Calculated properties

Task: estimate the ωB97X-D3(BJ) result for gaseous InCl2(dmae) (name: dichloro(2-dimethylaminoethoxo)indium).
Answer: smallest Cl–In–O bond angle 118 degrees, maximum Cl-In-O angle 120 degrees and N–In–O angle 84 degrees